Simulation summary

Zr5Pb3S (P63/mcm), Se substituting for S, 1 in 4
functional: DFT-r2SCAN
energy of substitution: 0.84 eV

mitrofanovite Pt₃Te₄, Nb replacing Pt (Nb_Pt) (next to 6 Te), sublattice concentration 1/12
functional: PET-OMat-S (machine-learned potential)
energy of substitution: 1.12 eV

Ir4 N3 P5 (P1)
functional: DFT-HSE06
calculated energy band gap: 0.88 eV

Cd5SSe4 (I-4m2), (100) surface, 4.3 Å film
functional: DFT-r2SCAN
surface energy σ: 0.32 J/m2

Co1 Ru5 (R32)
functional: HSE12s
density of states within about 0.2 eV of the Fermi energy: 0.724 states/eV per atom

Ni2AuZn (Pmmn), (100) surface, 6.4 Å film
functional: DFT-r2SCAN
work function Φ: 4.97 eV

ordered Cd₀.₂₅Zn₀.₇₅S₀.₂₅Te₀.₇₅ (Pm), neutral vacancy on the S sublattice (V_S) (next to 2 Cd and 2 Zn), 32-atom simulation cell, with respect to the elemental phases
functional: DFT-r2SCAN
formation energy E_f: 3.48 eV

Ag1 Ga2 La2 (P4/mbm), (100) surface plane, film thickness 7.1 Å
functional: MS-B86bl
remark: doubtful: it includes the strain energy of another functional's geometry
surface energy σ: 0.97 J/m2

Ca6 Mg2 O1 (Fm3̄m)
functional: MACE-MPA-0 (machine-learned potential)
compression modulus: 28 GPa

Zn4STeSe2 (Pm)
functional: HLE17
effective mass of electrons: 0.18 m0

Pt2AuCu3Pd2 (Fmmm)
functional: DFT-r2SCAN
average nearest-neighbor distance around Pd (CN = 12): 2.721 angstrom

P2 Sb1 Se3 Y6 (P1̄)
functional: mBEEF
density of states within about 0.4 eV of the Fermi energy: 0.314 states/eV per atom

CsK2Au3Sb2 (R-3m), Na substituting for Cs, 1 in 4
functional: DFT-r2SCAN
energy of substitution: 0.79 eV

Ba3 O5 Si1 (I4/mcm), Ca replacing Ba (Ca_Ba) (10-fold site), sublattice concentration 1/12
functional: DFT-HSE06
remark: doubtful: the cell isn't fully relaxed
calculated maximum gap around the Fermi energy: 5.321 eV
calculated energy gap between occupied and unoccupied states: 5.321 eV

Mn1 Si1 Sm1 (P4/nmm), (100) surface plane, film thickness 3.9 Å
functional: PBEsol+SOC
work function Φ: 2.87 eV

ordered In₀.₇₅Al₀.₂₅P₀.₅Sb₀.₅ (Fmm2), neutral vacancy on the Sb sublattice (V_Sb), 32 atoms/cell
functional: r2SCAN+rVV10
M_tot per cell: 1 μB
largest single-site spin moment (m_max): 0.160 μB